At the HSE06 on r²SCAN geometries level, an O atom (bonded to 2 In and 1 Ga; 2.60 Å from the defect) at an O vacancy holding one H (charge -1; as H on metal; the missing O was bonded to 3 In and 1 Zn; nearest metals In at 2.1 Å, Zn at 2.3 Å, In at 2.5 Å, In at 2.8 Å and Ga at 3.0 Å) in amorphous InGaZnO4 (remark: such values missed their lab check; a learned potential made the glass; it may ionize in a larger cell; metals trap two of the electrons, and in HSE06 such forms are almost never as stable as charge +1; includes a lasting rearrangement of the glass) shows a quadrupole coupling C_Q of ¹⁷O of 6.37 MHz.